Crystal; Space group; Case; Method; Remark; Result
amorphous phase of InGaZnO4 (3 K/ps quench); -; "16 O atoms (those within 4 Å of the defect) at an O vacancy holding two H (charge 0; as two H on metals; the missing O was bonded to 1 In, 1 Ga and 2 Zn; nearest metals Ga at 1.9 Å, Zn at 2.2 Å, In at 2.4 Å, Zn at 2.5 Å and Ga at 3.5 Å)"; r2SCAN; "not checked against measurements; a learned potential made the glass"; mean initial-state chemical shift in O 1s binding energy with respect to the same sites in the defect-free host -0.06 eV
m-hafnium oxide; -; F–vacancy complex (F_O–V_O), charge 0, spin 1/2, on the O site with 4 Hf at a mean 2.20 Å and the O site with 3 Hf at a mean 2.08 Å, about C1 symmetry, nucleus: O with 4 Hf at 2.11 to 2.25 Å, 3.92 Å from the atom with the most spin; HSE06; -; "isotropic hyperfine interaction with the oxygen-17 nucleus -5.90 MHz; ¹⁷O dipolar hyperfine coupling T (A∥ = a_iso + 2T) -3.50 MHz; ¹⁷O CQ -1.40 MHz; asymmetry parameter of the electric-field-gradient (EFG) tensor 0.14; Voronoi atomic spin population ρ 0.048 electrons; s contribution to the site's PAW-sphere spin magnetisation 0.001 electrons"
quartz (silica); P3221; S–S complex (S_O–S_O), charge 0; r2SCAN; such values missed their lab check; "O 1s EB(defective) − EB(pristine) in the initial-state picture for an atom 3.6 Å from the defect centre -0.11 eV; O 1s EB(defective) − EB(pristine) in the initial-state picture for an atom 3.7 Å from the defect centre -0.08 eV; O 1s EB(defective) − EB(pristine) in the initial-state picture for an atom 4.1 Å from the defect centre 0.17 eV; O 1s EB(defective) − EB(pristine) in the initial-state picture for an atom 4.2 Å from the defect centre -0.05 eV; O 1s EB(defective) − EB(pristine) in the initial-state picture for an atom 4.3 Å from the defect centre 0.05 eV; O 1s EB(defective) − EB(pristine) in the initial-state picture for an atom 4.8 Å from the defect centre 0.05 eV"
Ru(10-11) with an adsorbed PhEt layer; -; 1.59 nm² cell, PhEt: ethylbenzene; rev-vdW-DF2; "at best metastable in rev-vdW-DF2; a forced packing, past saturation"; "work function at a coverage of 3.2 per nm² 3.45 eV; mean net charge per adsorbate from Bader analysis, coverage 3.2 per nm² -0.53 e"